Relaxed structures from a DFT study of Mg on In's site at the In core of the 30° Shockley partial in InP (F-43m)

They can include metastable forms and reference structures, such as a clean host or a free molecule. Learned potentials proposed many of the starting structures, and made any amorphous part.

The defect in the dipole's cell (In287MgP288, charge +2, net moment 1 μB), relaxed in r2SCAN:
576
Lattice="22.3452 -20.4671 0.9988 21.172 20.4671 -0.9253 0 0 16.707" pbc="T T T"
P 13.006 9.784 -0.396
In 15.432 10.63 -0.277
In 29.909 10.645 -0.342
P 15.462 13.197 -0.265
P 17.895 6.389 -0.22
P 25.143 6.375 -0.179
In 20.313 7.229 -0.181
In 27.542 7.233 -0.236
P 20.284 9.784 -0.206
P 27.513 9.784 -0.249
In 22.697 10.63 -0.198
P 22.698 13.186 -0.169
In 17.889 14.04 -0.184
In 25.104 14.038 -0.201
P 22.81 2.968 -0.088
In 17.97 3.838 -0.143
In 25.208 3.822 -0.106
P 17.96 16.602 -0.106
P 25.128 16.592 -0.124
In 20.387 17.471 -0.075
In 15.863 0.444 0.044
In 22.948 0.416 0.048
P 13.524 -0.477 0.144
P 20.545 -0.429 0.055
P 27.765 -0.45 0.072
P 18.298 -3.826 0.211
In 20.704 -2.981 0.181
In 13.55 -3.031 0.294
In 27.984 -3.001 0.268
P 30.522 -7.242 0.408
P 32.96 -3.761 0.402
In 11.177 -6.561 0.481
In 32.94 -6.35 0.503
P 11.227 -4.048 0.493
P 8.739 -7.283 0.617
In 6.346 -3.006 0.734
In 35.403 -2.961 0.818
P 6.39 -0.443 0.866
In 4.057 0.469 0.981
P 42.932 -0.435 1.07
In 40.539 0.434 1.115
P 35.621 -0.397 1.167
P 4.407 3.002 1.237
In 6.861 3.83 1.303
P 6.921 6.386 1.423
In 35.957 3.915 1.48
P 35.975 6.455 1.542
P 9.974 -0.636 1.63
In 9.36 7.196 1.624
P 11.893 2.921 1.721
P 33.537 3.164 1.718
In 31.134 7.311 1.719
P 31.13 9.848 1.737
In 11.794 10.656 1.674
P 14.245 6.382 1.772
P 16.653 9.788 1.822
In 26.309 10.633 1.847
In 14.304 3.824 1.852
In 28.804 3.848 1.919
P 21.525 6.379 1.916
P 28.758 6.4 1.85
In 16.668 7.228 1.857
In 23.934 7.227 1.909
P 23.903 9.782 1.889
In 19.073 10.632 1.88
P 19.091 13.192 1.906
P 26.304 13.186 1.874
In 21.507 14.045 1.927
P 19.186 2.978 1.968
P 26.421 2.971 1.991
In 21.596 3.824 1.99
P 21.565 16.604 2.009
In 23.977 17.47 1.989
P 31.293 -0.453 2.128
P 24.167 -0.444 2.148
In 12.244 0.41 2.146
In 26.553 0.421 2.137
In 33.528 0.683 2.133
In 21.941 -16.615 2.23
P 16.954 -0.423 2.194
In 19.356 0.429 2.151
P 19.527 -17.479 2.266
P 22.006 -14.059 2.325
In 24.424 -13.21 2.337
In 21.994 -6.391 2.346
P 21.927 -3.836 2.276
In 17.105 -2.975 2.304
In 24.337 -2.996 2.292
In 17.211 -13.176 2.382
P 24.444 -10.651 2.373
P 17.204 -10.628 2.42
In 19.614 -9.785 2.372
In 26.865 -9.812 2.423
P 26.855 -7.25 2.397
P 19.583 -7.232 2.36
In 14.754 -6.395 2.446
P 14.711 -3.841 2.409
P 29.233 -3.843 2.386
In 31.655 -2.99 2.442
In 29.275 -6.409 2.476
In 9.961 -3.1 2.475
P 31.726 -10.694 2.572
In 12.374 -9.803 2.563
P 12.357 -7.258 2.607
P 34.161 -7.231 2.614
In 7.533 -6.435 2.714
In 36.595 -6.413 2.814
P 7.558 -3.884 2.772
In 7.821 0.429 2.799
P 36.655 -3.844 2.885
In 39.105 -3.015 2.987
P 2.965 -0.437 3.086
In 0.578 0.438 3.13
P 39.351 -0.459 3.192
In 36.989 0.424 3.233
P 8.135 2.928 3.376
P 37.113 2.983 3.534
In 34.779 7.288 3.648
In 10.593 3.721 3.749
P 10.584 6.305 3.734
In 32.343 4.012 3.817
P 32.349 6.528 3.804
In 13.001 7.206 3.842
P 13.006 9.781 3.781
In 29.922 10.668 3.838
In 27.548 7.248 3.94
P 27.523 9.799 3.928
In 15.431 10.629 3.9
P 15.457 13.196 3.913
P 15.528 2.972 3.978
P 30.019 2.989 4.005
In 17.953 3.82 4.039
P 17.888 6.377 3.959
P 25.15 6.383 3.999
In 20.306 7.225 3.997
P 20.285 9.784 3.971
In 22.698 10.636 3.978
P 22.713 13.196 4.007
In 17.884 14.036 3.996
In 25.122 14.055 3.976
P 22.817 2.972 4.089
In 25.213 3.83 4.071
P 17.946 16.597 4.081
P 25.187 16.616 4.052
In 20.37 17.462 4.106
P 20.589 -0.434 4.231
In 15.665 0.428 4.244
In 22.98 0.422 4.231
In 30.101 0.431 4.216
P 23.129 -17.473 4.316
In 25.553 -16.612 4.33
P 27.741 -0.456 4.254
In 18.343 -16.608 4.366
P 25.627 -14.056 4.43
In 20.807 -13.198 4.419
P 23.208 -7.24 4.442
P 18.32 -3.835 4.387
P 25.565 -3.847 4.398
In 20.721 -2.986 4.36
In 27.98 -3.006 4.448
P 13.224 -0.432 4.371
P 18.394 -14.052 4.458
In 28.053 -13.215 4.502
P 28.088 -10.651 4.523
P 20.814 -10.642 4.459
In 16.005 -9.787 4.519
In 23.23 -9.797 4.458
P 15.977 -7.239 4.517
In 18.38 -6.388 4.451
In 25.626 -6.405 4.474
In 13.477 -2.982 4.476
P 13.604 -10.644 4.615
In 30.516 -9.812 4.639
P 30.527 -7.235 4.583
P 32.981 -3.757 4.577
In 32.947 -6.351 4.677
In 11.113 -6.35 4.669
P 11.058 -3.761 4.686
P 8.732 -7.25 4.797
In 6.433 -2.999 4.902
In 35.443 -3.007 4.977
P 6.73 -0.439 4.992
In 4.285 0.428 5.125
P 35.794 -0.462 5.335
P 42.881 -0.444 5.263
In 40.505 0.439 5.315
In 33.554 0.676 5.315
P 4.443 2.982 5.403
In 6.883 3.814 5.46
In 35.977 3.928 5.637
P 6.932 6.377 5.586
P 35.983 6.463 5.724
In 9.364 7.198 5.792
P 11.842 2.887 5.929
P 33.572 3.138 5.864
In 31.136 7.31 5.911
P 31.131 9.846 5.918
In 11.794 10.658 5.85
In 14.274 3.794 6.041
P 14.231 6.359 5.953
P 28.758 6.402 6.026
In 16.657 7.216 6.034
P 16.648 9.779 5.998
In 26.305 10.629 6.023
P 19.191 2.978 6.141
In 28.801 3.852 6.077
P 21.525 6.38 6.091
In 23.932 7.227 6.084
P 23.9 9.781 6.065
In 19.07 10.627 6.056
P 19.092 13.188 6.083
P 26.297 13.18 6.057
In 21.508 14.044 6.1
In 23.982 17.479 6.149
P 26.421 2.971 6.169
In 21.599 3.826 6.165
P 21.57 16.604 6.179
P 16.972 -0.433 6.292
P 24.174 -0.441 6.343
P 31.458 -0.395 6.287
In 19.365 0.429 6.288
In 26.563 0.422 6.336
P 19.52 -17.475 6.445
In 21.935 -16.608 6.41
P 22.003 -14.053 6.503
In 24.419 -13.197 6.515
P 24.446 -10.64 6.549
P 19.584 -7.229 6.545
In 21.997 -6.389 6.528
P 14.711 -3.851 6.535
P 21.931 -3.834 6.462
In 17.103 -2.983 6.461
In 24.342 -2.994 6.474
In 17.22 -13.171 6.559
P 17.206 -10.624 6.604
In 19.617 -9.783 6.553
In 26.869 -9.802 6.603
P 26.864 -7.239 6.573
In 14.759 -6.403 6.603
P 29.257 -3.825 6.557
In 31.677 -2.951 6.605
In 12.105 0.404 6.567
P 31.727 -10.692 6.745
In 12.376 -9.811 6.695
P 12.36 -7.267 6.695
In 29.287 -6.396 6.652
P 34.161 -7.229 6.792
In 7.525 -6.447 6.907
In 9.926 -3.098 6.915
In 36.597 -6.42 6.998
P 7.527 -3.901 6.995
P 36.654 -3.849 7.077
In 39.099 -3.007 7.175
P 2.995 -0.426 7.18
In 7.679 0.446 7.226
In 0.601 0.439 7.258
P 39.313 -0.447 7.397
In 36.955 0.482 7.451
P 8.09 2.964 7.577
P 9.931 -0.626 7.74
P 37.111 3.019 7.715
In 34.774 7.309 7.825
In 10.561 3.741 7.945
P 10.575 6.32 7.913
In 32.35 3.938 7.97
P 32.366 6.473 7.973
In 12.996 7.21 8.019
P 13.006 9.785 7.958
In 29.907 10.646 8.019
P 17.894 6.391 8.135
In 27.54 7.234 8.119
P 20.283 9.786 8.149
P 27.512 9.784 8.105
In 15.433 10.628 8.078
P 15.462 13.195 8.094
P 15.557 2.977 8.152
P 30.008 3.008 8.179
In 17.968 3.839 8.211
In 25.208 3.826 8.248
P 25.141 6.378 8.176
In 20.311 7.23 8.173
In 22.695 10.631 8.156
P 22.697 13.187 8.186
In 17.889 14.041 8.172
In 25.103 14.038 8.154
P 25.128 16.593 8.232
P 22.81 2.969 8.266
P 17.958 16.604 8.256
In 20.387 17.471 8.281
P 20.546 -0.428 8.412
P 27.823 -0.444 8.419
In 15.861 0.444 8.398
In 22.95 0.418 8.411
In 30.191 0.471 8.354
P 23.137 -17.473 8.485
In 25.564 -16.614 8.49
In 20.705 -2.98 8.536
P 13.523 -0.478 8.498
In 18.354 -16.6 8.55
P 25.631 -14.057 8.596
P 18.398 -14.047 8.637
In 20.811 -13.195 8.6
P 20.822 -10.639 8.637
In 23.236 -9.793 8.638
P 23.219 -7.236 8.619
In 18.367 -6.381 8.629
P 18.298 -3.826 8.565
P 25.584 -3.837 8.574
In 13.549 -3.031 8.648
In 28.003 -2.999 8.624
In 28.061 -13.226 8.669
P 28.09 -10.659 8.697
In 15.991 -9.78 8.697
P 15.958 -7.227 8.698
In 25.636 -6.397 8.651
P 13.577 -10.612 8.793
In 30.515 -9.816 8.815
P 30.525 -7.237 8.761
In 11.176 -6.562 8.835
P 11.226 -4.048 8.846
P 32.966 -3.759 8.752
In 32.944 -6.355 8.855
P 8.738 -7.282 8.974
In 6.345 -3.005 9.089
In 35.418 -3.013 9.159
P 6.389 -0.442 9.222
In 4.056 0.469 9.337
P 42.936 -0.435 9.43
P 35.719 -0.447 9.507
In 40.546 0.438 9.485
P 4.406 3.003 9.591
In 6.86 3.83 9.656
In 35.989 3.934 9.833
P 6.921 6.387 9.776
P 35.979 6.467 9.896
P 9.973 -0.636 9.984
In 33.565 0.678 10.007
In 9.359 7.197 9.977
In 11.793 10.658 10.028
P 11.893 2.921 10.075
P 33.567 3.163 10.076
P 14.244 6.382 10.126
In 31.145 7.29 10.076
P 31.135 9.831 10.089
In 14.303 3.825 10.206
P 28.761 6.4 10.202
In 16.667 7.23 10.212
P 16.651 9.79 10.178
P 23.902 9.783 10.242
In 19.072 10.633 10.235
In 26.308 10.633 10.201
P 26.304 13.186 10.229
P 19.185 2.978 10.321
P 26.423 2.969 10.34
In 21.595 3.826 10.344
In 28.801 3.851 10.275
P 21.524 6.38 10.27
In 23.932 7.228 10.264
P 19.089 13.193 10.263
In 21.505 14.046 10.283
In 23.976 17.47 10.345
P 21.562 16.604 10.366
P 16.952 -0.423 10.547
P 24.196 -0.439 10.497
P 31.396 -0.428 10.512
In 12.243 0.411 10.5
In 19.352 0.43 10.505
In 26.592 0.42 10.491
P 19.528 -17.474 10.626
In 21.943 -16.612 10.586
P 21.934 -3.832 10.628
In 24.345 -2.992 10.645
P 22.008 -14.055 10.68
In 17.219 -13.17 10.738
In 24.426 -13.206 10.691
P 24.448 -10.646 10.727
In 19.617 -9.782 10.726
P 19.587 -7.229 10.713
In 21.998 -6.387 10.699
P 29.256 -3.828 10.742
In 17.104 -2.976 10.658
P 17.206 -10.623 10.773
In 26.869 -9.806 10.777
P 26.863 -7.242 10.751
In 14.754 -6.397 10.799
In 29.285 -6.399 10.833
P 14.71 -3.842 10.763
In 9.961 -3.1 10.829
In 31.688 -2.993 10.812
P 31.725 -10.693 10.924
In 12.375 -9.807 10.916
P 12.357 -7.262 10.96
P 34.158 -7.229 10.971
In 7.532 -6.433 11.07
P 7.558 -3.884 11.127
In 36.593 -6.415 11.174
In 7.821 0.43 11.153
P 36.647 -3.846 11.252
In 39.093 -3.007 11.344
P 2.962 -0.437 11.442
P 39.318 -0.446 11.545
In 0.575 0.438 11.491
In 36.961 0.467 11.646
P 8.135 2.928 11.729
P 37.108 3.018 11.908
In 34.778 7.282 12.01
In 10.593 3.722 12.102
P 10.584 6.306 12.088
P 13.005 9.783 12.136
In 32.344 3.954 12.22
P 32.36 6.481 12.15
In 13 7.207 12.196
In 29.925 10.662 12.189
P 15.528 2.972 12.331
P 17.887 6.377 12.313
In 27.549 7.246 12.294
P 20.285 9.784 12.325
P 27.524 9.798 12.28
In 15.429 10.633 12.257
In 22.698 10.636 12.333
P 15.453 13.201 12.274
In 25.122 14.055 12.33
P 22.818 2.972 12.439
P 30.005 2.991 12.362
In 17.953 3.82 12.392
In 25.214 3.829 12.423
P 25.151 6.382 12.35
In 20.305 7.225 12.351
P 22.713 13.196 12.361
In 17.879 14.042 12.351
P 17.937 16.604 12.436
P 25.188 16.616 12.406
In 20.363 17.463 12.461
P 20.593 -0.434 12.579
P 27.795 -0.448 12.599
In 15.663 0.427 12.598
In 22.986 0.421 12.574
In 30.169 0.449 12.623
P 23.128 -17.473 12.673
In 18.346 -16.6 12.729
In 25.552 -16.612 12.685
P 18.321 -3.835 12.739
P 25.573 -3.842 12.75
In 20.722 -2.985 12.711
P 13.223 -0.433 12.725
P 25.627 -14.056 12.784
P 18.397 -14.045 12.815
In 20.809 -13.194 12.774
P 20.817 -10.638 12.813
In 23.232 -9.794 12.811
P 23.211 -7.237 12.795
In 18.38 -6.388 12.804
In 25.63 -6.401 12.827
In 13.476 -2.983 12.829
In 27.99 -3.001 12.806
In 28.053 -13.215 12.856
P 28.087 -10.652 12.877
In 16.004 -9.789 12.874
P 15.976 -7.241 12.87
P 30.526 -7.237 12.939
P 13.602 -10.648 12.968
In 30.515 -9.813 12.993
In 11.114 -6.353 13.022
In 32.945 -6.346 13.037
P 11.058 -3.764 13.039
P 32.982 -3.758 12.952
P 8.734 -7.256 13.149
In 6.433 -2.998 13.256
In 35.443 -2.961 13.34
P 6.731 -0.438 13.346
In 4.286 0.428 13.479
P 35.67 -0.42 13.643
P 42.863 -0.442 13.618
In 40.479 0.434 13.675
P 4.443 2.982 13.756
In 6.884 3.814 13.814
P 6.931 6.376 13.939
In 35.94 3.94 14.021
P 35.983 6.474 14.086
In 9.363 7.198 14.145
P 33.567 3.11 14.247
In 11.793 10.659 14.205
Mg 33.558 0.662 14.268
P 11.843 2.887 14.282
P 14.231 6.359 14.307
In 31.146 7.294 14.257
P 31.133 9.835 14.264
In 14.275 3.794 14.394
In 28.795 3.852 14.448
P 21.527 6.378 14.444
P 28.76 6.402 14.377
In 16.657 7.216 14.387
In 23.934 7.225 14.437
P 16.648 9.779 14.351
P 23.901 9.779 14.418
In 19.069 10.628 14.409
In 26.307 10.627 14.375
P 19.091 13.189 14.433
P 26.298 13.179 14.41
P 19.192 2.977 14.493
P 26.417 2.967 14.519
In 21.6 3.824 14.516
In 21.508 14.045 14.453
P 21.569 16.604 14.53
In 23.982 17.479 14.501
P 16.973 -0.433 14.644
In 19.367 0.428 14.638
P 24.174 -0.443 14.684
P 31.411 -0.426 14.704
In 26.566 0.415 14.67
P 19.515 -17.479 14.805
In 21.929 -16.611 14.766
P 21.93 -3.835 14.813
In 17.103 -2.984 14.813
In 24.34 -2.995 14.824
P 22 -14.056 14.857
In 17.219 -13.168 14.918
In 24.416 -13.201 14.869
P 24.441 -10.645 14.903
In 19.617 -9.781 14.907
P 19.584 -7.228 14.898
P 26.855 -7.249 14.928
In 21.996 -6.389 14.88
P 14.711 -3.852 14.888
P 29.237 -3.848 14.917
In 12.106 0.404 14.92
P 17.207 -10.62 14.959
In 12.375 -9.814 15.05
In 26.864 -9.81 14.957
P 12.36 -7.269 15.048
In 14.759 -6.404 14.956
In 29.276 -6.411 15.008
In 31.646 -2.959 14.973
P 31.727 -10.693 15.099
P 34.158 -7.229 15.149
In 7.527 -6.448 15.257
P 7.528 -3.903 15.347
In 9.927 -3.099 15.268
In 36.588 -6.401 15.356
P 36.637 -3.832 15.443
In 39.083 -3.001 15.53
P 2.992 -0.426 15.531
In 0.597 0.438 15.608
In 7.68 0.446 15.579
P 39.268 -0.441 15.754
In 36.885 0.457 15.77
P 8.091 2.964 15.931
P 9.932 -0.627 16.094
P 37.098 3.003 16.074
In 34.765 7.31 16.185
In 10.562 3.741 16.298
In 32.35 3.946 16.313
P 10.575 6.32 16.266
P 32.355 6.484 16.338
In 12.997 7.21 16.372
P 15.558 2.977 16.505
P 30.004 3.002 16.535
In 30.129 0.454 16.697
P 23.137 -17.475 16.838
In 25.563 -16.615 16.844
In 18.333 -16.608 16.905
P 25.63 -14.059 16.949
P 25.569 -3.846 16.928
P 18.394 -14.053 16.992
In 20.805 -13.199 16.954
In 28.06 -13.229 17.023
P 20.817 -10.643 16.99
In 23.232 -9.798 16.991
P 23.211 -7.242 16.973
In 18.366 -6.381 16.983
In 25.628 -6.404 17.005
P 28.088 -10.663 17.051
P 13.576 -10.61 17.149
In 15.989 -9.779 17.052
P 15.957 -7.227 17.052
In 30.514 -9.819 17.169
